compound	symmetry	system	functional	Ta–neighbour distance averaged over the 5 closest atoms [Å]	Nb–neighbour distance averaged over the 5 closest atoms [Å]
TaNbPSbS2	Pm	superlattice period 2 + 2	DFT (PBE)	2.523	2.528